According to transition-state theory on ωB97M-V//r2SCAN+rVV10, the reaction N-H* + Zr(NMe2)4 → N-Zr(NMe2)3* + HNMe2 (Zr(NMe2)4 = tetrakis(dimethylamido)zirconium) on amorphous Si3N4 with 4.3 NH2 and 4.3 NH per nm² (1.16 nm² cell, gas at 10 Pa) (remark: r2SCAN+rVV10 missed its lab check on sticking probabilities; crowded by its periodic images; includes a surface proton's move; its edge-sharing tetrahedra may be unusually reactive; one patch of a glass that a learned potential made; the slab has a lower form) has a log10 of the net rate per site in s⁻¹, ignoring competing reactions (150 °C) of 4.1, a log10 of the net rate per site in s⁻¹, ignoring competing reactions (250 °C) of 2.9, a log10 of the net rate per site in s⁻¹, ignoring competing reactions (350 °C) of 1.4 and a log10 of the net rate per site in s⁻¹, ignoring competing reactions (450 °C) of 0.4.
At the r2SCAN+rVV10 level, a 6-atom Ag cluster on Cu(111) (lowest flat-lying form) shows a shortest Ag-Ag distance within the cluster of 2.79 Å, a shortest distance to a surface Cu atom of 2.50 Å, a net Bader charge on the cluster of -0.15 e, a net Hirshfeld spin moment on the cluster of 0.0 μB and an adhesion energy against the free cluster frozen in this shape (positive if bound) of 8.50 eV.
According to B3LYP-D4/C-PCM, aqueous-phase scission of the boron–nitrogen bond in B(OH)2-NHSiH3 (a molecular model for SiBN) by HF (3 further explicit waters, etchant at 1 mol/L, associative path) (remark: this method missed its lab check) has a Gibbs energy rise at 25 °C (between the two points that set ωB97M-V's barrier) of 74.0 kJ/mol.
At the PBE0-D3(BJ) level, the gas-phase reaction RuH2(CO)4 → RuH2(CO)3 + CO (remark: this method missed its lab check) shows a bond dissociation enthalpy at 298 K of 163.0 kJ/mol and a reaction entropy at 298 K and 1 bar of 161 J/(mol K).
At the transition-state theory on ωB97M-V//r2SCAN+rVV10 level, the reaction HfCl4 → HfCl3* + Cl* (dissociative adsorption) on unpassivated monoclinic ZrO2(-111) surface (1.33 nm² cell) (remark: r2SCAN+rVV10 missed its lab check on barriers; a lower path may exist) shows a log10 of the rate constant of crossing the barrier in s⁻¹ (from the adsorbed state, 100 °C) of 0.5, a log10 of the rate constant of crossing the barrier in s⁻¹ (from the adsorbed state, 200 °C) of 3.1, a log10 of the rate constant of crossing the barrier in s⁻¹ (from the adsorbed state, 300 °C) of 4.7 and a log10 of the rate constant of crossing the barrier in s⁻¹ (from the adsorbed state, 400 °C) of 5.8.
At the r2SCAN level, N replacing O complexed with N replacing O in rutile tin dioxide (space group #136) (in its lowest form at each charge) (remark: not checked against measurements) shows a relaxation volume (charge 0) of 6.0 Å³.
According to ωB97M-V//ωB97X-D3(BJ), the gas-phase dissociation Ir(MeCp)⁻ → Ir + MeCp⁻ (remark: not checked against measurements; includes a large, rough spin-orbit shift) has a dissociation energy at 0 K of 2.30 eV.
According to HSE06 on r2SCAN geometries, an O atom (bonded to 2 In and 1 Ga; 3.97 Å from the defect) at interstitial H (charge +1; as a hydroxyl; nearest metals In at 2.5 Å, In at 2.7 Å, Ga at 2.7 Å, Ga at 2.9 Å and In at 3.1 Å) in InGaZnO4 with an amorphous structure (remark: such values missed their lab check; a learned potential made the glass) has a quadrupole coupling C_Q of ¹⁷O of 5.55 MHz.
According to optB88-vdW//r2SCAN+rVV10, the reaction MoOCl4 → MoOCl4* (with its Mo=O added across a bond of the surface's Si, which opens) on SiO2 (amorphous, Si-CH3 surface density 4.1/nm²) (1.45 nm² cell) (remark: not checked against measurements; may include the release of crowding strain; one patch of a glass that a learned potential made; the slab may have a lower form) has a reaction energy (from the separated reactants to the adsorbed products) of 0.09 eV.
At the scalar-relativistic MP2 level, an isolated pair of neutral N and In atoms (lowest electronic state found, relative to the separate atoms) (remark: not checked against measurements) shows an interaction energy (1.6 Å apart) of 1.066 eV, an interaction energy (1.8 Å apart) of -0.614 eV and an interaction energy (2 Å apart) of -1.325 eV.
At the r2SCAN+rVV10 level, a C atom (bonded to 3 H and N) of gaseous methyl isocyanide (CNMe) (isolated molecule) shows a bond length C-H of 1.09 Å and a bond length C-N of 1.41 Å.
At the r2SCAN+rVV10 with HSE06 band edges level, interstitial Mg in α-GeTe (space group R3m) (remark: a further charge may be stable; a lower state may be missing; this method missed its lab check) shows a highest stable charge of 2 e and a lowest stable charge of 0.00 e.
According to r2SCAN+rVV10//rev-vdW-DF2, the Langmuir–Hinshelwood reaction of Ta(CH3O)2* with H* yielding Ta(CH3O)* and CH3OH* on N-terminated epsilon-TaN(10-11) (remark: this method puts whole depositions too far uphill) has a reaction energy (each species adsorbed separately) of 1.88 eV.
At the rev-vdW-DF2 level, the reaction Hf(N(CH3)2)2N* + H* → Hf(N(CH3)2)N* + HN(CH3)2* on Hf/N-terminated HfN(100) (remark: this method missed its lab check; the program warned about an electronic state; the saddle is only one stage's, and another may be higher; a much lower path may exist; DFT didn't follow the whole path) shows an activation barrier from the separately adsorbed reactants of 2.40 eV.
At the r2SCAN level, the recoil ejection of SiF from the surface of Si(100)-(2×1) with F-saturated dimers (1 F on each dimer Si) (kick 25° from the outward normal at a random open azimuth to the group SiF as a whole, which has 3 Si-Si bonds to the surface and whose Si lies 1.51 Å below the highest atom, 1.18 nm² cell at 0 K) (remark: this method missed its lab check on differences between elements' cohesive energies) shows a frozen-atom removal energy (to take neutral SiF far away with every atom frozen) of 6.23 eV.
According to r2SCAN+rVV10, benzotriazole adsorbed on Mo(110), with half a layer of O in threefold hollows (2×1) (coverage 0.89 per nm², intact) has a shortest bond from adsorbate N to surface Mo of 2.11 Å, a largest change in N-N bond length on adsorption of 0.068 Å, a largest change in N-H bond length on adsorption of 0.012 Å and a largest change in C-N bond length on adsorption of 0.011 Å.